compound	system	method	remark	E_B(Ir 4f7/2) (E_F = 0, calibrated to one experimental line) [eV]	ΔBE(Ir 4f7/2) vs. the substrate peak [eV]
Ir(111), with a quarter layer of O in fcc hollows (2×2)	surface Ir atom (bonded to 9 Ir, and to F of the adsorbate; 1.2 Å below the adsorbate-free surface's top heavy atom; one of 2 alike) beside reacted SF4 (split into F2OS (with O from the slab, on Ir) and 2 × F (on Ir)), coverage 0.98 per nm²	PBEsol ΔSCF on r2SCAN+rVV10 geometries	its lab check passed, but had no case like this; other products may be lower	60.84	0.04